First-principles data

PBEsol predicts that InGa5BP7 [R3m] has an incompressibility of 86 GPa.
r2SCAN gives Sc$_{2}$RuPd [Fm-3m, cubic] a unit-cell parameter a of 6.465 Å, a crystal density of 7.309 g/cm³ and a nearest-neighbor distance averaged over all atoms of 2.800 Å.
PBEsol gives KTlS [P3m1] an average high-frequency dielectric constant of 5.733 and a zero-frequency electronic refractive index (directional average) of 2.394.
HSEsol gives SrCuF4 [I4/mcm] a lowest zone-center optical phonon frequency (negative if imaginary) of 79.01 cm-1.
HSE06 gives CrMoNi8 [P4/m] an electronic DOS in a window of about ±0.4 eV centered on the Fermi energy of 0.631 states/eV per atom, an arithmetic mean of the Voigt and Reuss shear moduli of 91.00 GPa, an E$_{Hill}$ of 242.6 GPa, a highest zone-center phonon frequency of the computed cell of 280.5 cm-1, an energy of mixing ΔE$_{mix}$ (reference states: MoNi$_{4}$ and CrNi$_{4}$, both in space group I4/m) of 4.909 meV per atom and a Voigt-Reuss-Hill Poisson ratio ν$_{VRH}$ of 0.333.
HSEsol predicts that MnCuPtAu [Pmmm] has an electronic DOS in a window of about ±0.4 eV centered on the Fermi energy of 0.183 states/eV per atom and a maximum site-projected spin moment of 4.412 μ_B.
PBEsol predicts that SrH$_{2}$PbO$_{2}$BrCl [Cm, monoclinic] (remark: doubtful) has a hole conductivity effective mass (directional harmonic mean) of 2.909 m₀.
HSE06 gives K$_{2}$CoF$_{2}$Br$_{2}$ [C2/m, monoclinic] a minimum first-shell distance around F of 1.923 Å and a longest F bond length in the first coordination shell of 1.923 Å.
r2SCAN predicts that InGa3P3Sb [P3m1] has a unit-cell parameter a of 4.044 Å, a c of 13.38 Å, a crystal density of 4.722 g/cm³ and a nearest-neighbor distance averaged over all atoms of 2.428 Å.
PET-OMAD-S (machine-learned potential) gives K$_{4}$ZnSb$_{2}$ [R-3m, rhombohedral] a V/N of 41.4 Å3/atom.
PET-MAD-S 1.6 (machine-learned potential) gives Zr3MoIr2 [Cmmm] (on the lattice of Ti3MoIr2) a lowest zone-center optical phonon frequency (negative if imaginary) of 92.34 cm-1.
PBEsol predicts that BiInS$_{3}$ [P2$_{1}$/m, monoclinic] has a unit-cell parameter a of 6.553 Å, a unit cell dimension b of 3.873 Å, a c of 9.856 Å, a crystal density of 5.577 g/cm³, a nearest-neighbor distance averaged over all atoms of 2.636 Å and a β angle of the conventional unit cell of 90.41 °.
rVV10 gives AlPS$_{3}$ [C2/m, monoclinic] a V/N of 22.5 Å3/atom.
LMBJ gives KLi$_{2}$Sb [Amm2, orthorhombic] (remark: doubtful) a hole conductivity effective mass (directional harmonic mean) of 0.523 m₀.
r2SCAN predicts that CsRbK4Te2H2 [I4/mmm] (remark: doubtful: the cell and its end members may not have kept one structure) has an energy of mixing ΔE$_{mix}$ (reference states: RbK$_{2}$TeH and CsK$_{2}$TeH, both in space group P4/mmm) of 0.051 meV per atom.
WC gives Zr$_{2}$TiAg [P4/mmm, tetragonal] (in the unit cell of Zr$_{2}$TiCu) an electronic DOS in a window of about ±0.2 eV centered on the Fermi energy of 0.746 states/eV per atom.